First-principles data

As measured, unstrained LiNO3 (R-3c) has a refractive index of 1.735 (at 589 nm, in the basal plane). DFT (PBEsol) gives LiNO3 (R-3c, #167) (+2.25% uniaxial strain parallel to [11-20]) a softest optical mode frequency at q = 0 (negative if unstable) of 124.9 cm^-1, a mean high-frequency relative permittivity of 2.698 and a n$_{avg}$ (long-wavelength limit, mean over directions) of 1.643.